Simulation summary

TASK gives a missing oxygen atom with 2 added hydrogen atoms near the Ge(001)/Al$_2$O$_3$ interface (0.4 Å into the amorphous Al2O3 from interface 1, the upper (001) face of Ge against Al2O3) (remark: one site in one model; shallow levels aren't counted; the passivant doesn't stay bonded at the defect; includes a wider rearrangement of the stack) a stable charge state q for E$_F$ = E$_V$ (Ge) of 1 e and a stable charge state with the Fermi level at the conduction band minimum of Ge of 0.00 e. HISS predicts that interstitial H near the interface of pseudomorphic Ge on Si(001) (4.1 Å into the Si from interface 1, bonded to 2 Si at charge +1, bonded to 1 Si at charge -1) (remark: one site in one model; shallow levels aren't counted; its depth differs with its charge) has a stable charge state q for E$_F$ = E$_V$ (Ge) of 1 e and a stable charge state with the Fermi level at the conduction band minimum of Ge of -1 e.